Relaxed structures from a DFT study of Au on B's site at the B core of the 90° Shockley partial in BAs (F-43m)

They can include metastable forms and reference structures, such as a clean host or a free molecule. Learned potentials proposed many of the starting structures, and made any amorphous part.

Carriers that the clean core traps (288 As and 288 B atoms, charge +2), relaxed in r2SCAN:
576
Lattice="16.5858 -16.6472 0.0114 18.557 16.6472 -0.0169 0 0 13.5337" pbc="T T T"
As 17.325 -14.202 0.024
B 19.242 -13.496 0.024
As 13.283 -11.439 0.017
As 19.15 -11.422 0.016
B 15.236 -10.737 0.018
B 21.069 -10.705 0.01
As 9.281 -8.677 0.017
As 15.201 -8.653 0.013
As 21.038 -8.649 0.008
B 17.159 -7.966 0.012
As 17.178 -5.887 0.011
As 22.986 -5.917 0.002
B 24.932 -5.262 0.018
B 7.26 -5.171 0.01
B 13.262 -5.175 0.008
B 19.142 -5.203 0.008
As 24.964 -3.21 0.029
As 7.192 -3.077 0.003
As 13.343 -3.085 0.008
As 19.225 -3.127 0.008
B 3.218 -2.429 0.025
B 15.355 -2.415 0.009
B 21.196 -2.449 0
As 15.576 -0.338 0.021
B 0.987 0.355 0.033
B 17.559 0.351 0.003
As 17.796 2.425 0.008
As 29.995 2.377 0.017
As 6.489 2.487 0.006
As 12.068 2.551 0.021
B 25.823 3.015 0.036
B 19.784 3.118 0.005
B 31.937 3.129 0.011
B 14.003 3.175 0.008
As 25.848 5.135 0.017
As 14.08 5.228 0.008
As 19.892 5.195 0.006
B 27.838 5.846 0.005
B 16.023 5.901 0.005
B 21.874 5.875 0.009
As 10.251 7.975 -0.008
As 16.055 7.964 0.005
As 21.908 7.963 0.007
B 12.192 8.634 0.013
B 17.997 8.659 0.003
B 23.877 8.655 0.011
As 12.182 10.675 0.03
As 17.978 10.733 0.001
As 23.861 10.753 0.004
B 14.105 11.371 -0.005
B 19.917 11.432 0.002
As 19.838 13.511 0.002
B 15.943 14.178 -0.007
B 26.906 -2.584 0.108
As 2.987 -0.337 0.064
B 6.742 0.392 0.078
B 11.607 0.566 0.293
As 27.214 -0.588 0.413
B 9.951 0.56 0.991
As 29.491 -0.557 1.544
As 9.325 2.538 1.527
As 10.306 -3.005 1.59
B 7.364 5.963 1.643
As 14.405 -14.212 1.712
B 16.334 -13.5 1.715
As 16.233 -11.425 1.709
As 22.038 -11.398 1.693
B 12.254 -10.781 1.708
B 18.171 -10.731 1.707
As 12.235 -8.668 1.699
As 18.135 -8.657 1.702
As 23.93 -8.651 1.678
B 8.291 -7.964 1.71
B 14.21 -7.968 1.706
B 20.077 -7.963 1.7
B 25.875 -8.007 1.694
As 25.873 -5.977 1.704
As 14.229 -5.872 1.705
As 20.094 -5.897 1.699
As 8.292 -5.838 1.697
B 16.211 -5.194 1.704
B 22.044 -5.22 1.695
B 10.281 -5.125 1.651
As 22.112 -3.152 1.696
As 4.244 -3.102 1.718
As 16.295 -3.111 1.707
B 29.702 -2.584 1.696
B 24.064 -2.493 1.713
B 6.203 -2.367 1.728
B 12.386 -2.355 1.682
B 18.284 -2.427 1.699
As 18.483 -0.351 1.69
As 24.238 -0.409 1.681
B 20.484 0.342 1.666
B 33.231 0.348 1.685
B 14.696 0.363 1.726
As 14.903 2.442 1.701
As 20.745 2.412 1.689
As 3.638 2.455 1.709
B 28.87 2.983 1.705
B 16.864 3.125 1.701
B 22.78 3.076 1.692
B 5.52 3.193 1.688
B 11.18 3.299 1.683
As 28.826 5.122 1.696
As 16.968 5.199 1.697
As 22.859 5.168 1.697
As 11.204 5.305 1.691
B 24.86 5.834 1.717
B 13.144 5.93 1.697
B 18.929 5.89 1.697
As 13.159 7.97 1.704
As 18.968 7.969 1.696
As 24.878 7.956 1.703
B 15.092 8.653 1.697
B 20.927 8.662 1.697
As 15.073 10.711 1.697
As 20.912 10.747 1.695
B 16.996 11.417 1.693
B 22.866 11.456 1.697
As 16.919 13.488 1.687
B 18.832 14.2 1.691
As 18.617 16.293 1.697
B 27.804 -5.323 1.753
As 27.798 -3.294 1.798
As 12.731 -0.281 1.766
B 3.963 0.375 1.768
As 26.738 2.315 1.776
As 6.03 -0.268 1.865
B 26.193 0.284 1.939
As 9.849 -0.236 3.025
B 8.352 3.272 3.249
B 9.402 -2.301 3.291
As 32.278 -0.382 3.344
B 23.303 0.305 3.343
B 30.236 0.311 3.316
As 8.329 5.297 3.315
As 17.329 -14.202 3.406
B 19.243 -13.492 3.408
As 13.279 -11.446 3.398
As 19.148 -11.423 3.398
B 15.234 -10.742 3.398
B 21.071 -10.722 3.391
As 9.279 -8.681 3.399
As 15.201 -8.658 3.395
As 21.036 -8.664 3.389
B 11.249 -7.953 3.387
B 17.159 -7.969 3.394
B 22.969 -7.984 3.376
As 17.179 -5.89 3.393
As 22.971 -5.943 3.385
As 11.258 -5.833 3.369
B 24.914 -5.319 3.39
B 13.252 -5.16 3.397
B 19.141 -5.203 3.391
B 7.31 -5.111 3.398
As 24.928 -3.3 3.396
As 30.641 -3.209 3.407
As 13.311 -3.062 3.406
As 19.223 -3.129 3.388
As 7.298 -2.974 3.392
B 3.201 -2.433 3.401
B 15.34 -2.408 3.403
B 21.186 -2.446 3.385
As 21.351 -0.369 3.37
As 2.971 -0.34 3.415
As 15.557 -0.332 3.439
B 0.995 0.358 3.393
B 11.79 0.393 3.442
B 17.565 0.352 3.408
As 17.801 2.426 3.391
As 23.715 2.364 3.413
As 29.964 2.386 3.377
As 12.03 2.482 3.371
As 6.467 2.554 3.394
B 13.978 3.139 3.39
B 19.791 3.116 3.385
B 31.925 3.119 3.379
As 25.843 5.129 3.434
As 14.067 5.208 3.388
As 19.897 5.196 3.386
B 27.838 5.839 3.396
B 16.015 5.888 3.388
B 21.881 5.879 3.387
B 10.252 5.964 3.375
As 10.251 7.99 3.386
As 16.05 7.956 3.387
As 21.916 7.972 3.386
B 12.195 8.634 3.4
B 17.992 8.654 3.387
B 23.891 8.673 3.391
As 12.188 10.669 3.42
As 17.974 10.728 3.385
As 23.888 10.786 3.385
B 14.103 11.381 3.395
B 19.912 11.427 3.385
As 19.829 13.504 3.381
B 15.939 14.18 3.377
B 26.826 -2.596 3.506
B 25.813 3.009 3.477
B 6.921 0.559 3.689
As 26.513 -0.592 3.812
B 8.567 0.551 4.398
As 24.224 -0.566 4.928
As 9.192 2.52 4.928
As 10.293 -3.004 5.039
B 33.222 0.347 5.047
B 7.371 5.952 5.03
As 14.39 -14.215 5.09
B 16.326 -13.506 5.096
As 16.228 -11.43 5.092
As 22.035 -11.389 5.091
B 12.278 -10.749 5.089
B 18.167 -10.736 5.091
As 12.25 -8.652 5.079
As 18.13 -8.662 5.087
As 23.934 -8.653 5.064
B 8.289 -7.967 5.091
B 14.218 -7.96 5.086
B 20.071 -7.973 5.082
B 25.873 -7.991 5.086
As 25.872 -5.958 5.095
As 14.237 -5.87 5.083
As 20.085 -5.911 5.082
As 8.291 -5.844 5.086
B 27.808 -5.308 5.122
B 16.217 -5.194 5.084
B 22.029 -5.243 5.076
B 10.274 -5.127 5.066
As 22.08 -3.193 5.076
As 4.224 -3.12 5.086
As 16.305 -3.114 5.085
B 24.021 -2.58 5.073
B 29.661 -2.508 5.087
B 6.163 -2.369 5.082
B 18.292 -2.426 5.082
B 12.338 -2.35 5.118
As 29.479 -0.412 5.055
As 18.495 -0.35 5.09
B 20.474 0.347 5.071
B 3.845 0.372 5.122
B 14.578 0.37 5.144
As 14.888 2.44 5.09
As 20.732 2.419 5.082
As 3.634 2.462 5.09
B 16.86 3.12 5.081
B 22.75 3.098 5.083
B 28.953 3.087 5.097
B 5.524 3.212 5.09
B 11.13 3.173 5.058
As 11.177 5.234 5.062
As 16.967 5.197 5.08
As 22.849 5.182 5.084
As 28.877 5.176 5.084
B 13.123 5.897 5.08
B 18.93 5.886 5.079
B 24.846 5.858 5.101
As 13.148 7.949 5.087
As 18.967 7.965 5.078
As 24.873 7.966 5.087
B 15.087 8.635 5.079
B 20.926 8.655 5.079
As 15.074 10.693 5.077
As 20.908 10.74 5.076
B 16.995 11.415 5.075
B 22.86 11.443 5.076
As 16.923 13.491 5.071
B 18.839 14.2 5.073
As 18.63 16.294 5.061
As 27.797 -3.275 5.159
As 5.797 -0.286 5.172
As 12.5 -0.259 5.24
As 26.985 2.349 5.165
B 27.53 0.306 5.327
As 8.673 -0.266 6.404
B 9.142 -2.332 6.665
As 21.43 -0.378 6.728
As 32.356 -0.375 6.748
B 23.483 0.305 6.7
B 30.414 0.305 6.716
As 23.753 2.374 6.745
B 8.348 3.252 6.66
As 8.32 5.281 6.717
As 17.325 -14.202 6.791
B 19.242 -13.496 6.791
As 13.283 -11.439 6.784
As 19.15 -11.422 6.783
B 15.236 -10.737 6.785
B 21.069 -10.705 6.777
As 9.281 -8.677 6.784
As 15.201 -8.653 6.78
As 21.038 -8.649 6.775
B 11.254 -7.963 6.769
B 17.159 -7.966 6.779
B 22.976 -7.966 6.759
As 11.271 -5.853 6.751
As 17.178 -5.887 6.778
As 22.986 -5.917 6.769
B 24.932 -5.262 6.785
B 7.26 -5.171 6.777
B 13.262 -5.175 6.775
B 19.142 -5.203 6.775
As 24.964 -3.21 6.795
As 30.642 -3.225 6.762
As 7.192 -3.077 6.77
As 13.343 -3.085 6.775
As 19.225 -3.127 6.775
B 3.218 -2.429 6.791
B 15.355 -2.415 6.776
B 21.196 -2.449 6.767
As 2.987 -0.337 6.831
As 15.576 -0.338 6.788
B 0.987 0.355 6.8
B 6.742 0.392 6.845
B 17.559 0.351 6.77
As 17.796 2.425 6.775
As 29.995 2.377 6.784
As 6.489 2.487 6.773
As 12.068 2.551 6.788
B 25.823 3.015 6.802
B 19.784 3.118 6.772
B 31.937 3.129 6.778
B 14.003 3.175 6.775
As 25.848 5.135 6.783
As 14.08 5.228 6.774
As 19.892 5.195 6.773
B 27.838 5.846 6.772
B 10.25 5.942 6.751
B 16.023 5.901 6.772
B 21.874 5.875 6.776
As 10.251 7.975 6.759
As 16.055 7.964 6.772
As 21.908 7.963 6.774
B 12.192 8.634 6.78
B 17.997 8.659 6.77
B 23.877 8.655 6.778
As 12.182 10.675 6.797
As 17.978 10.733 6.768
As 23.861 10.753 6.771
B 14.105 11.371 6.762
B 19.917 11.432 6.769
As 19.838 13.511 6.769
B 15.943 14.178 6.76
B 26.906 -2.584 6.875
B 11.607 0.566 7.059
As 27.214 -0.588 7.18
B 9.951 0.56 7.757
As 29.491 -0.557 8.311
As 9.325 2.538 8.294
As 23.93 -8.651 8.444
B 10.28 -5.125 8.418
As 10.306 -3.005 8.357
B 12.386 -2.355 8.449
As 24.238 -0.409 8.448
B 20.484 0.342 8.433
B 11.18 3.298 8.45
B 7.364 5.963 8.41
As 14.405 -14.212 8.478
B 16.334 -13.5 8.481
As 16.233 -11.425 8.476
As 22.037 -11.398 8.46
B 12.254 -10.781 8.475
B 18.171 -10.731 8.474
As 12.235 -8.668 8.466
As 18.135 -8.657 8.469
B 8.291 -7.964 8.477
B 14.21 -7.968 8.473
B 20.077 -7.963 8.467
B 25.875 -8.007 8.461
As 25.873 -5.977 8.47
As 14.229 -5.872 8.472
As 20.094 -5.897 8.466
As 8.292 -5.838 8.464
B 27.804 -5.323 8.52
B 16.211 -5.194 8.471
B 22.044 -5.22 8.462
As 22.112 -3.152 8.463
As 4.244 -3.102 8.485
As 16.295 -3.111 8.474
B 29.702 -2.584 8.463
B 24.064 -2.493 8.48
B 6.203 -2.367 8.495
B 18.284 -2.427 8.466
As 18.483 -0.351 8.457
As 12.731 -0.281 8.533
B 33.231 0.348 8.451
B 3.963 0.375 8.535
B 14.695 0.363 8.492
As 26.738 2.315 8.543
As 14.903 2.442 8.468
As 20.745 2.412 8.456
As 3.638 2.455 8.476
B 28.87 2.983 8.472
B 16.864 3.125 8.467
B 22.78 3.076 8.459
B 5.52 3.193 8.455
As 28.826 5.122 8.463
As 16.968 5.199 8.464
As 22.859 5.168 8.464
As 11.204 5.305 8.458
B 24.859 5.834 8.484
B 13.144 5.93 8.464
B 18.929 5.89 8.464
As 13.159 7.97 8.471
As 18.968 7.969 8.463
As 24.878 7.956 8.47
B 15.092 8.653 8.464
B 20.927 8.662 8.463
As 15.073 10.711 8.463
As 20.912 10.747 8.462
B 16.996 11.417 8.46
B 22.866 11.456 8.464
As 16.919 13.488 8.454
B 18.832 14.2 8.458
As 18.617 16.293 8.464
As 27.798 -3.294 8.564
As 6.03 -0.268 8.632
B 26.193 0.283 8.706
As 9.848 -0.236 9.791
B 8.352 3.272 10.016
B 22.969 -7.984 10.143
As 11.257 -5.833 10.136
B 9.402 -2.301 10.058
As 21.351 -0.369 10.136
As 32.278 -0.382 10.111
B 23.303 0.305 10.11
B 30.236 0.311 10.083
As 29.964 2.386 10.144
As 12.03 2.482 10.138
B 31.925 3.119 10.145
As 8.329 5.297 10.082
B 10.252 5.964 10.142
As 19.829 13.504 10.148
B 15.939 14.18 10.144
As 17.329 -14.202 10.173
B 19.243 -13.492 10.175
As 13.279 -11.446 10.165
As 19.148 -11.423 10.165
B 15.234 -10.742 10.165
B 21.071 -10.722 10.158
As 9.279 -8.681 10.166
As 15.201 -8.658 10.162
As 21.036 -8.664 10.156
B 11.249 -7.953 10.154
B 17.159 -7.969 10.161
As 17.179 -5.89 10.16
As 22.971 -5.943 10.152
B 24.914 -5.319 10.156
B 13.252 -5.16 10.164
B 19.141 -5.203 10.157
B 7.31 -5.111 10.165
As 24.928 -3.3 10.163
As 30.641 -3.209 10.174
As 13.311 -3.062 10.172
As 19.223 -3.129 10.155
As 7.299 -2.973 10.159
B 3.201 -2.433 10.168
B 15.34 -2.408 10.17
B 21.186 -2.446 10.152
As 2.971 -0.34 10.182
As 15.557 -0.332 10.206
B 0.995 0.358 10.16
B 11.789 0.393 10.209
B 17.565 0.352 10.175
As 17.801 2.426 10.158
As 23.715 2.364 10.18
As 6.467 2.554 10.161
B 25.813 3.009 10.244
B 13.978 3.139 10.157
B 19.791 3.116 10.152
As 25.843 5.129 10.201
As 14.067 5.208 10.155
As 19.897 5.196 10.153
B 27.838 5.839 10.163
B 16.015 5.888 10.155
B 21.881 5.879 10.154
As 10.251 7.99 10.153
As 16.05 7.956 10.154
As 21.916 7.972 10.153
B 12.195 8.634 10.167
B 17.992 8.654 10.154
B 23.891 8.673 10.158
As 12.188 10.669 10.186
As 17.974 10.728 10.151
As 23.888 10.786 10.152
B 14.103 11.381 10.162
B 19.912 11.427 10.152
B 26.826 -2.596 10.273
B 6.921 0.559 10.456
As 26.513 -0.592 10.579
B 8.567 0.551 11.165
As 24.224 -0.566 11.695
As 9.192 2.52 11.695
As 12.25 -8.652 11.846
As 23.934 -8.653 11.831
B 20.071 -7.973 11.849
As 14.237 -5.87 11.85
As 20.085 -5.911 11.849
B 22.029 -5.243 11.843
B 10.274 -5.127 11.833
As 22.08 -3.193 11.843
As 10.293 -3.005 11.806
B 24.021 -2.58 11.84
B 6.163 -2.369 11.849
B 18.292 -2.426 11.849
As 29.479 -0.412 11.821
B 20.474 0.347 11.837
B 33.222 0.347 11.814
As 20.732 2.419 11.849
B 16.86 3.12 11.848
B 11.13 3.173 11.825
As 11.177 5.234 11.829
As 16.967 5.197 11.847
B 13.123 5.897 11.847
B 18.93 5.886 11.845
B 7.371 5.952 11.797
As 18.967 7.965 11.845
B 15.087 8.635 11.845
B 20.926 8.655 11.846
As 15.074 10.693 11.844
As 20.908 10.74 11.842
B 16.995 11.415 11.842
B 22.86 11.443 11.843
As 16.923 13.491 11.838
B 18.839 14.2 11.84
As 18.63 16.294 11.828
As 14.39 -14.215 11.857
B 16.326 -13.506 11.863
As 16.228 -11.43 11.859
As 22.035 -11.389 11.858
B 12.278 -10.749 11.856
B 18.167 -10.736 11.857
As 18.13 -8.662 11.854
B 8.289 -7.967 11.858
B 14.218 -7.96 11.853
B 25.873 -7.991 11.853
As 25.872 -5.958 11.861
As 8.291 -5.844 11.853
B 27.808 -5.308 11.889
B 16.217 -5.194 11.851
As 27.797 -3.275 11.926
As 4.225 -3.12 11.853
As 16.305 -3.114 11.852
B 29.661 -2.508 11.854
B 12.338 -2.35 11.885
As 5.797 -0.286 11.939
As 18.495 -0.35 11.857
B 3.845 0.372 11.889
B 14.578 0.37 11.911
As 26.985 2.349 11.932
As 14.888 2.44 11.857
As 3.634 2.462 11.857
B 22.75 3.098 11.85
B 28.953 3.087 11.863
B 5.524 3.212 11.857
As 22.849 5.182 11.851
As 28.877 5.176 11.851
B 24.846 5.858 11.868
As 13.148 7.949 11.853
As 24.873 7.966 11.854
As 12.5 -0.259 12.007
B 27.53 0.306 12.094
As 8.673 -0.266 13.171
B 9.142 -2.332 13.432
B 8.348 3.252 13.427
B 11.254 -7.963 13.536
B 22.976 -7.966 13.526
As 11.271 -5.853 13.518
As 30.642 -3.225 13.529
As 21.43 -0.378 13.495
As 32.356 -0.375 13.515
B 23.483 0.305 13.466
B 30.414 0.305 13.482
As 23.753 2.374 13.512
As 8.32 5.281 13.483
B 10.25 5.942 13.518
